First-principles data

Compound  Space group  Functional  Enthalpy of formation [eV/atom]
NiVO3  I4mm  r2SCAN meta-GGA  -1.95
BaEuO6Sn2  Cmmm  r2SCAN meta-GGA  -2.44